Simulation summary

As measured, FeF2 (P42/mnm) has a bulk modulus of 100 GPa. With r²SCAN+D3, we obtain for rutile-type FeF2 (remark: D3 may have made this false) a K0 of 114 GPa.